Calculated properties

Calculations on an anti-aligned CdCl₂-on-GaSe bilayer in the AbbA CbA registry (stacking written from the bottom layer up, anion sites capitalized, lattice mismatch fully accommodated by strain) with r²SCAN+rVV10 (remark: not checked against measurements) yield a sliding energy relative to the AbbA BaC registry of 2.09 meV per unit cell, a vertical distance between the nearest atomic planes of adjacent layers of 3.160 angstrom, an electrostatic potential offset between vacuum plateaus (top minus bottom) of 67.3 mV, an interlayer C-mode frequency (rigid-layer approximation) of 14.4 cm-1, an out-of-plane rigid-layer mode frequency of 27.4 cm-1 and an interlayer electron transfer (bottom to top) of -1.62 ×10¹² cm⁻².

Calculations on Sc on Si's site next to vanadium (V, which isn't a vacancy) on Si's site in 4H-SiC (P63mc) (4H polytype, charge +1, spin 1/2, on the quasi-cubic site of Si and the quasi-cubic site of Si, about C1 symmetry, nucleus: Sc with 5 C at 2.08 to 2.94 Å, part of the defect, 2.17 Å from the atom with the most spin) with HSE yield a site spin magnetisation (Voronoi-cell integration) of 0.102 electrons, a net s-electron spin within the atom's projector augmented-wave sphere of 0.007 electrons, a p-orbital spin population in the atom's PAW sphere of 0.029 electrons and a d-orbital spin population in the atom's PAW sphere of 0.097 electrons.

Calculations on the rhodium (100) surface with adsorbed SiH (slab area 1.16 × 10⁻¹⁴ cm² per cell) with optB88-vdW//rev-vdW-DF2 (remark: lies above a mixture of thinner and denser layers in rev-vdW-DF2) yield a mean reaction energy per adsorbate for forming the adlayer from SiH₄(g) and H₂(g), at 2.6 nm⁻² of -2.45 eV.

With HISS, we obtain for oxygen interstitial defect in a-Ga-Zn-O, Ga/Zn = 1/2 (site stable as a peroxide at charge 0, O coordinated by Ga (1.94 Å) and Ga (1.94 Å), its partner O by Zn (2.05 Å) and Zn (2.06 Å)) (remark: a learned potential made the glass; not checked against measurements, and a related check on crystals missed; a single hole may be bound too weakly; one site in one model; a lower form exists; includes a lasting rearrangement of the glass) an effective correlation energy U of -0.65 eV.

With ωB97M-V/SMD//B3LYP-D4, we obtain for the second transition state in the aqueous cleavage of the Si-O bond of Si(OH)3-OH by H3PO4 (no further explicit waters, etchant at 1 mol/L, associative path; at this point: Si-O breaks) a WBI(Si–O_leaving) of 0.10, an intrinsic atomic orbital partial charge on the central silicon atom of 1.94 e and a leaving O atom charge (IAO) of -0.77 e.

With BEEF-vdW on rev-vdW-DF2 geometries, we obtain for an ordered monolayer of the carboxylic acid C12H24O2 (R-COOH → RCOO* + H*, R = undecyl, H* on a surface anion) on clean AlN(101̄0) surface (molecular coverage 4.32 nm⁻², 2 per periodic cell) (remark: this kind of calculation missed its lab check; such changes were mostly too negative) a coating-induced work function change Δφ from the vacuum level shift under flat-band conditions of -0.44 eV.

Calculations on the reaction Si-O + H2 → Si-H + H-O of one molecule with one Si-O bond in amorphous Hf2Si2O5N2 (at one 1.63 Å bond picked as typical, with the attacked Si bonded to 1 O and 3 N, and the leaving O to 2 Si at an angle of 132° to the bond, with the molecule beside it, before it reacts) with r²SCAN+rVV10 (remark: a learned potential made the glass) yield a Bader effective charge of the Si being attacked of 3.12 e, a net Bader charge on the departing O of -1.64 e, an AIM charge on the attacking hydrogen atom from the reactant molecule of 0.07 e and a q_Bader(transferred H) of -0.08 e.

With HISS, we obtain for a Co_Sn center in cassiterite (SnO₂) (μ_tot(q = +1) = 2 μB, μ_tot(q = 0) = 1 μB) (remark: the spin is unsure; a lower electronic state was found; such values missed their lab check) a lattice relaxation energy in charge state +1, starting from the relaxed structure of charge state 0 of 1.19 eV, a Huang–Rhys factor for lattice relaxation after the charge-state change 0 → +1, evaluated in charge state +1 of 36, a ħΩ (charge +1, +1/0 configuration coordinate) of 28 meV, a lattice relaxation energy in charge state 0, starting from the relaxed structure of charge state +1 of 1.24 eV, a Huang–Rhys factor for lattice relaxation after the charge-state change +1 → 0, evaluated in charge state 0 of 35 and a ħΩ (charge 0, +1/0 configuration coordinate) of 30 meV.

Calculations on a Nb_Ti center in TiSi₂ (Cmcm) (element-rich limits at μ_i = μ_i(pure element) or where a vacancy formation energy reaches zero, other compounds neglected) with optB86b-vdW on r²SCAN geometries (remark: not checked against measurements) yield a solution energy of Nb under Ti-rich conditions, relative to bulk Nb of 0.44 eV and a solution energy of Nb under Si-rich conditions, relative to bulk Nb of -1.25 eV.

With r²SCAN molecular dynamics, we obtain for a recoiling Mo atom in MoS₂ (2H polytype, coordinated by 6 S, 150-atom supercell, T = 0 K, r2SCAN+rVV10 lattice parameters, recoil direction about 3° from [0001] and 48° from the direction to a bonded neighbor, impact parameter 0.2 Å with the S atom 4.7 Å ahead) (remark: not checked against measurements) a total formation energy of the relaxed defects left by a recoil of 17.2 eV of 7.30 eV.

Calculations on an O atom (bonded to 2 In, 1 Ga and 1 Zn; 3.12 Å from the defect) at an O vacancy holding one H (charge +1; as H on metal; the missing O was bonded to 2 Ga and 1 Zn; nearest metals Ga at 1.7 Å, Zn at 2.2 Å, Ga at 2.9 Å, Ga at 3.0 Å and Zn at 3.3 Å) in amorphous In-Ga-Zn oxide (In:Ga:Zn = 1:2:1) with HSE06 on r²SCAN geometries (remark: such values missed their lab check; a learned potential made the glass; includes a lasting rearrangement of the glass) yield an oxygen-17 quadrupolar coupling C_Q of 4.95 MHz.

Calculations on the elementary step SiH₃CH₃(ads) → SiH₂CH₃(ads) + H(ads) on PF₃-precovered (2.9 nm⁻²) δ-Ni₂Si(100) with Ni termination, indexed in the b < a < c setting (slab area 1.05 × 10⁻¹⁴ cm² per cell) with r²SCAN+rVV10//rev-vdW-DF2 (remark: the same calculation in rev-vdW-DF2 missed its lab check on clean surfaces' barriers; the layer rearranges into a higher form than its reference, and a lower one may exist) yield a reverse reaction barrier with respect to separately adsorbed products of 0.83 eV, an apparent activation energy relative to the gas-phase reactant of -1.57 eV and a transition-state energy relative to that on the clean surface, both referenced to the gas phase of 0.31 eV.

Calculations on a single F adatom on bare W-terminated WC(0001) with transition-state theory on r²SCAN+rVV10 (remark: this method missed its lab check on barriers) yield a single-path hopping rate in the most favourable direction at 25 °C of 200 s⁻¹, a single-path hopping rate in the most favourable direction at 100 °C of 26000 s⁻¹, a single-path hopping rate in the most favourable direction at 250 °C of 7.2e+06 s⁻¹ and a single-path hopping rate in the most favourable direction at 400 °C of 1.6e+08 s⁻¹.

Calculations on a Pt_Ti center in rutile TiO₂ (P4₂/mnm) (charge -1, spin 1/2, about D2h symmetry, nucleus: Pt with 6 O at 2.02 to 2.08 Å, part of the defect and with the most spin) with PBEsol on HSE06 geometries yield a site spin magnetisation (Voronoi-cell integration) of 0.311 electrons.

With HSE06 on r²SCAN geometries, we obtain for a Zn atom (bonded to 4 O at 1.91 to 2.01 Å) in amorphous In-Zn oxide (In:Zn = 1:2) (defect-free, quenched sample 5) (remark: such values missed their lab check; a learned potential made the glass) a ⁶⁷Zn NMR quadrupolar coupling parameter C_Q of -19.7 MHz.

With HSE06-D3(BJ)//r²SCAN+rVV10 with a CCSD(T) cluster correction, we obtain for the etch step Br(g) → Br (on its neighbour Si), with the surface's Si-Si parted (the first reaction of Br• near the Si-Si chain bond of (*Si)(*SiF)2SiF) on Si(110) with one F bonded to every outermost Si atom (periodic surface cell, 1.25 nm² in area) (remark: not checked against measurements; without the halogen atom's spin-orbit coupling) an energy of the product relative to the separated reactants of -1.05 eV.

Calculations on solid Cr(C13H16)(CO)3 (C13H16 has SMILES C1=CC(Cc2ccccc2)CCC1) (molecular crystal, space group P21/c, 4 formula units per primitive cell) with rev-vdW-DF2 yield a density of 1.502 g cm⁻³ and a lattice parameter along the unique axis of 11.673 angstrom.

Calculations on the (Fᵢ + Fᵢ) complex in ZnGaInO₄ (P2/m) (cation-ordered cell, M = 1 μB at charge -1, M = 0 μB at charge -2, metastable structure in charge state -2) with HISS (remark: one charge is never the lowest (negative U); such values missed their lab check) yield a vertical photoluminescence energy for electron capture at charge -1 of 0.20 eV, a vertical electron photoionization energy of the defect in charge state -2 of 3.02 eV, a vertical emission energy for radiative capture of a hole by the defect in charge state -2 of 1.03 eV and a vertical photoionisation energy for hole release from charge state -1 of 3.84 eV.

With rev-vdW-DF2//r²SCAN+rVV10, we obtain for the etch step (*O)3SiCl + HF(g) + H2O(g) → (*O)2SiClF + *OH + H2O(g) (HF breaking the Si-O back bond, with H2O as the proton's relay) on Cl/α-cristobalite SiO₂(101) at a coverage of 4.9 nm⁻² (simulation box with 1.63 nm² in-plane area) (remark: not checked against measurements; the product is barely a minimum) an adsorbed product complex energy with respect to the isolated reactants of 0.29 eV.

With r²SCAN, we obtain for Ga at an Ru site in a-Ru₅₀Zr₅₀ (site-averaged) (remark: this method missed its lab check; a learned potential made the glass; some hops differ from the host atom's; sites were chosen for an easy hop of the host's atom) a ΔE_a vs Ru self-diffusion, vacancy hop (barrier difference − binding) of 0.29 eV.

With LAK on r²SCAN geometries, we obtain for an O atom (bonded to 1 In, 1 Ga and 1 Zn; 2.80 Å from the defect) at interstitial H (charge -1; as a hydroxyl; nearest metals Zn at 2.4 Å, Zn at 2.4 Å, Ga at 2.8 Å, In at 2.9 Å and Ga at 3.0 Å) in amorphous mixed oxide of indium, gallium and zinc in the atomic proportions 2:1:1 (remark: such values missed their lab check; a learned potential made the glass; it may ionize in a larger cell; metals trap two of the electrons, and in HSE06 such forms are almost never as stable as charge +1) an oxygen-17 quadrupolar coupling C_Q of 4.96 MHz.

Calculations on the (Ge_Y + Oᵢ) complex in cubic Y₂O₃ (Ia3̄) (charge +2, spin 1/2, on the Y site with 6 O at a mean 2.28 Å, about C1 symmetry, nucleus: O with 3 Y at 2.26 to 2.35 Å and 1 O at 2.58 Å, with the most spin) with HSE yield a ¹⁷O hyperfine coupling (A_xx + A_yy + A_zz)/3 of -42.2 MHz, a uniaxial hyperfine constant b of the oxygen-17 nucleus (A∥ = a + 2b) of -123 MHz, an e²qQ/h for ¹⁷O of -14.7 MHz, an asymmetry of the EFG tensor of 0.06, a site spin magnetisation (Voronoi-cell integration) of 0.834 electrons and a net s-electron spin within the atom's projector augmented-wave sphere of 0.011 electrons.

Calculations on an In atom (bonded to 6 O; 2.80 Å from the defect) at interstitial H (charge +1; as a hydroxyl; nearest metals Zn at 2.4 Å, In at 2.6 Å, In at 2.8 Å, In at 2.8 Å and In at 3.4 Å) in amorphous In-Zn oxide (In:Zn = 2:1) with r²SCAN (remark: such values missed their lab check, which had only other elements; a learned potential made the glass; includes a lasting rearrangement of the glass) yield a ¹¹⁵In nuclear quadrupole coupling constant (C_Q) of -262 MHz and an asymmetry η_Q of the quadrupole coupling tensor of 0.76.

Calculations on an O vacancy near the interface of HfO₂ on SiO₂ on Si(001) (d = 0.9 Å on the amorphous HfO₂ side of interface 3 (second SiO₂/HfO₂ interface), bonded to 2 Hf and 1 Si) with r²SCAN (remark: one site in one model; includes a wider rearrangement of the stack; its rebonding leaves an atom further out short of a bond; not converged with the cell's size; a lower structure may be missing; the same calculation in HSE06 missed its lab check) yield an energy of the +2/0 charge transition level above the valence-band maximum of silicon of 0.53 eV.

Calculations on I in place of one Si atom in the top plane of the Si/Ti-terminated TiSi(210) surface (axes b < c < a, I relaxes off the site) with r²SCAN+rVV10 on rescaled rev-vdW-DF2 geometries (remark: the same calculation in rev-vdW-DF2 missed its lab check on pure metals) yield an I-for-Si substitutional energy with μ(I) = E(HI, gas) − ½E(H₂, gas) and μ(Si) = E(solid Si) per atom of -0.69 eV and a seg. energy (ref. like site at depth 5.0 Å, negative favors this site) of -4.77 eV.

Calculations on the Ia-3 phase of In₂O₃ in which selenium substitutes for 4.17% of the oxygen atoms (1.9×10²¹ dopants per cm³) (without spin-orbit coupling, periodic arrangement of neutral dopant atoms, undoped bulk r2SCAN cell dimensions) with HSE06 on r²SCAN geometries (remark: not checked against measurements; other states lie between the host-like edges) yield a calculated E_LUMO − E_HOMO of the doped cell over the sampled k-points of 1.875 eV.

With r²SCAN-D4/SMD//B3LYP-D4, we obtain for H₃O⁺-assisted cleavage of the Si–N bond by HF in water for the SiF₃-NHCH₃ cluster model of SiCN (1 M pre-complexed etchant, +3 explicit H2O, associative route) (remark: this method missed its lab check) a ΔG of the reactant complex vs. separated reactants (25 °C) of 31.5 kJ mol⁻¹, a Gibbs free energy at 25 °C of adduct intermediate Int1 referenced to the infinitely separated reactants of -31.7 kJ mol⁻¹, a relative Gibbs energy of the adduct INT2 (25 °C, separated reactants as zero) of -76.5 kJ mol⁻¹, a G_rel of the 3rd TS (Si–N bond scission with H transfer, T = 25 °C, zero at isolated reactants) of -2.3 kJ mol⁻¹ and a Gibbs free energy change from the separated reactants to the product complex at 25 °C of -113.7 kJ mol⁻¹.

With r²SCAN, we obtain for H_i at the Si₃N₄/Al₀.₂₅Ga₀.₇₅N interface for both polarities of Al₀.₂₅Ga₀.₇₅N (interface 2: Si₃N₄ on the (0001̄) N-terminated face of Al₀.₂₅Ga₀.₇₅N, site 2.0 Å into the Al₀.₂₅Ga₀.₇₅N, bonded to 1 N at q = +1, to 3 Al at q = -1) (remark: one site in one model; the same calculation in HSE06 missed its lab check) an energy of the +1/-1 transition level relative to the valence-band edge of Al₀.₂₅Ga₀.₇₅N of 2.56 eV.

With r²SCAN ΔSCF on r²SCAN+rVV10 geometries, we obtain for a C atom (in C2H5; bonded to 2 H and C, and to 2 Ru of the surface) of reacted ZnEt2 (split into C2H5Zn (on Ru) and C2H5 (on Ru)) on O-precovered Ru(0001) (0.25 ML, hcp sites, 2×2) (θ = 0.57 nm⁻²) (remark: its lab check passed, but had no case like this; other products may be lower) an E_B(C 1s) (E_F = 0, calibrated to one experimental line) of 283.75 eV.

With CCSD(T)//ωB97X-D3(BJ), we obtain for the gas-phase ligand exchange WH2F4 + BH3 → WH3F3 + BH2F (remark: not checked against measurements) a molar reaction enthalpy Δ_rH at T = 298 K of -71.4 kJ mol⁻¹.

With r²SCAN with HSE06 band edges, we obtain for Nb on Y's site in YAG (Y3Al5O12) (Ia-3d) (in the growth that favours it most, with chemical potentials relative to the elements of -0.47 eV for Nb and -3.94 eV for Y) (remark: not checked against measurements) a defect formation energy at the valence band maximum (q = +2) of -5.79 eV, a defect formation energy at the valence band maximum (q = +1) of -2.96 eV, a defect formation energy at the valence band maximum (q = 0) of 1.28 eV, a defect formation energy at the valence band maximum (q = -1) of 7.22 eV, a defect formation energy at the valence band maximum (q = -2) of 14.22 eV and a midgap formation energy of 0.17 eV.

With GGA-PBEsol, we obtain for the solute Al on the (110) surface of W (Im-3m) (unreconstructed, with the step along [1-11], on the vicinal (5 4 -1) surface with terraces 11.6 Å wide, one Al per 8.2 Å of step, with Al in place of a step-edge W atom) (remark: converged only to about 0.04 eV) a work function change relative to the clean surface of -0.02 eV.